| crystal | symmetry | system | functional | electron affinity (EA) [eV] |
|---|---|---|---|---|
| ordered W0.5Mo0.5TeSe | - | two-dimensional structure | PBE | 3.53 |
| Ga2AlN3 (11-20) | P3m1 | 4.7 Å thin film | PBEsol | 4.12 |
| LiMgN (101) | P42/mmc | 8.6 Å thin film | HSE06@PBE | 1.89 |
| PtSSe | P-3m1 | sheet, 4 layers | revPBE | 4.36 |